DFT results

free-standing α-Al2O3 in the corundum structure (R-3c, (01-12) slab, thickness = 10 cation layers), bare slab, Miller indices for a 4.8 × 4.8 × 13.0 Å cell
functional: r2SCAN+rVV10
remark: not checked against measurements
surface stress along the cell's 4.75 Å edge (positive if tensile): -0.09 N/m
surface stress perpendicular to the cell's 4.75 Å edge (positive if tensile): 1.50 N/m
magnitude of the shear surface stress along the cell's 4.75 Å edge: 0.00 N/m

isolated slab of 6 cation layers cleaved from bulk rutile SnO2 (P42/mnm) along the (101) plane, without adsorbed species
functional: r2SCAN+rVV10
remark: not checked against measurements
surface stress along the cell's 4.75 Å edge (positive if tensile): 3.05 N/m
surface stress perpendicular to the cell's 4.75 Å edge (positive if tensile): 3.31 N/m
magnitude of the shear surface stress along the cell's 4.75 Å edge: 0.00 N/m